First-principles data

## wurtzite zinc monoxide, substitutional indium on the zinc site adjacent to a zinc vacancy (InZn–VZn), net magnetization 1 μB (q = 0), 0 μB (q = -1)
DD-r²SCAN results
remark: the carrier changes its orbital on the way; from an extrapolated curve; such barriers missed their lab check, and real ones can be far lower
classical capture barrier from the configuration-coordinate curves (hole capture at charge -1): 0.10 eV

## zinc-blende gallium monophosphide (F-43m), substitutional platinum on the gallium site (PtGa), net magnetization 1 μB (q = 0), 0 μB (q = -1)
HISS results
remark: the spin is unsure; a lower electronic state was found; from an extrapolated curve; such barriers missed their lab check, and real ones can be far lower
classical capture barrier from the configuration-coordinate curves (hole capture at charge -1): 0.66 eV